First-principles data

formula & space group & case & experiment & theory & remark & result \\
\hline
zinc-blende AlP & - & - & zone-centre TO phonon = 13.2 THz & PBEsol & without LO-TO splitting & maximum zone-center phonon frequency (no LO-TO splitting) 435 cm-1 \\
zinc-blende GaN & F-43m & +1.6% uniaxial strain along [001] & - & PET-OMAD-S (machine-learned potential) & - & strain energy E_s 1.477 meV/atom; σ_uniaxial (tensile > 0) 2.689 GPa \\